PET-MAD-S 1.6 (machine-learned potential) run on orthorhombic Li3Rh6SiGe2 (Immm, #71) finished: Hill-averaged shear modulus GH = 103.7 GPa, VRH Young's modulus = 258.9 GPa, ω_max(Γ) of the simulation cell = 486.4 cm⁻¹, ΔE_mix vs. Fm-3m LiRh2Ge and Fm-3m LiRh2Si = 1.746 meV atom⁻¹, polycrystalline Poisson's ratio ν (Hill average) = 0.248, longitudinal wave velocity of the polycrystalline aggregate = 5.826 km s⁻¹
PET-OMAD-S (machine-learned potential) run on triclinic In2SnTe4S (P1, #1) finished: Hill-averaged shear modulus GH = 8.43 GPa, VRH Young's modulus = 21.38 GPa, ω_max(Γ) of the simulation cell = 270.6 cm⁻¹, polycrystalline Poisson's ratio ν (Hill average) = 0.268, longitudinal wave velocity of the polycrystalline aggregate = 2.271 km s⁻¹, isotropic aggregate VS = 1.278 km s⁻¹
GGA-PBEsol run on monoclinic SnPbInI7 (Cm, #8) finished: Hill-averaged shear modulus GH = 8.14 GPa, VRH Young's modulus = 20.16 GPa, polycrystalline Poisson's ratio ν (Hill average) = 0.238, longitudinal wave velocity of the polycrystalline aggregate = 2.009 km s⁻¹, isotropic aggregate VS = 1.178 km s⁻¹
GGA-PBEsol run on CdMnTe2 (Pmm2) (remark: not the ground state) finished: Hill-averaged shear modulus GH = 12.16 GPa, VRH Young's modulus = 33.24 GPa, maximum site-projected spin moment = 4.411 Bohr magnetons, polycrystalline Poisson's ratio ν (Hill average) = 0.367, longitudinal wave velocity of the polycrystalline aggregate = 3.259 km s⁻¹, isotropic aggregate VS = 1.494 km s⁻¹
PET-OMAD-S (machine-learned potential) run on tetragonal SrAgO2 (P4/mmm, #123) finished: Hill-averaged shear modulus GH = 47.16 GPa, VRH Young's modulus = 122.1 GPa, elastic constant C11 = 263.1 GPa, elastic constant C12 = 113.2 GPa, elastic constant C13 = 30.81 GPa, elastic constant C33 = 119.3 GPa
PET-MAD-S 1.6 (machine-learned potential) run on rhombohedral Mg3Cu3Ge (R-3m, #166) finished: Hill-averaged shear modulus GH = 34.97 GPa, VRH Young's modulus = 90.23 GPa, elastic constant C11 = 129.6 GPa, elastic constant C12 = 54.97 GPa, elastic constant C13 = 34.50 GPa, elastic constant C33 = 138.2 GPa
Stillinger-Weber (force field) run on rhombohedral Zn7S2Se2Te3 (R3m, #160) finished: Hill-averaged shear modulus GH = 35.36 GPa, VRH Young's modulus = 93.66 GPa, elastic constant C11 = 160.3 GPa, elastic constant C12 = 76.35 GPa, elastic constant C13 = 54.81 GPa, elastic constant C33 = 120.9 GPa
MACE-MPA-0+D3(BJ) (machine-learned potential) run on trigonal RbCdIrCl6 (P312, #149) finished: Hill-averaged shear modulus GH = 7.34 GPa, VRH Young's modulus = 19.13 GPa, elastic constant C11 = 40.43 GPa, elastic constant C12 = 21.24 GPa, elastic constant C13 = 11.16 GPa, elastic constant C33 = 12.43 GPa
PET-OMAD-S (machine-learned potential) run on cubic CaAgSb (F-43m, #216) finished: Hill-averaged shear modulus GH = 27.94 GPa, VRH Young's modulus = 70.86 GPa, elastic constant C11 = 79.50 GPa, elastic constant C12 = 36.65 GPa, elastic constant C44 = 33.37 GPa, polycrystalline Poisson's ratio ν (Hill average) = 0.268
PET-MAD-S 1.6 (machine-learned potential) run on rhombohedral MgCd2Zn2Te5 (R3m, #160) finished: Hill-averaged shear modulus GH = 15.68 GPa, VRH Young's modulus = 41.65 GPa, elastic constant C11 = 62.61 GPa, elastic constant C12 = 30.22 GPa, elastic constant C13 = 25.33 GPa, elastic constant C33 = 76.30 GPa
SevenNet-l3i5 (machine-learned potential) run on monoclinic LaY4Ta2O12 (Cm, #8) finished: Hill-averaged shear modulus GH = 59.49 GPa, VRH Young's modulus = 157.2 GPa, ω_max(Γ) of the simulation cell = 775.7 cm⁻¹, ΔE_mix vs. C2/m La5Ta2O12 and C2/m Y5Ta2O12 = 10.77 meV atom⁻¹, polycrystalline Poisson's ratio ν (Hill average) = 0.321, longitudinal wave velocity of the polycrystalline aggregate = 5.909 km s⁻¹
MACE-MPA-0 (machine-learned potential) run on trigonal LuMn2Sb2 (P-3m1, #164) finished: Hill-averaged shear modulus GH = 13.33 GPa, VRH Young's modulus = 36.85 GPa, polycrystalline Poisson's ratio ν (Hill average) = 0.382, longitudinal wave velocity of the polycrystalline aggregate = 3.036 km s⁻¹, isotropic aggregate VS = 1.326 km s⁻¹, Debye temperature from elastic constants = 156.4 K